Calculated properties

We ran r²SCAN on Fe2Pt (space group C2/m) and found that its minimum Fe–Fe interatomic distance is 2.50 angstrom and its nearest-neighbour bond length d(Fe–Pt) is 2.59 angstrom.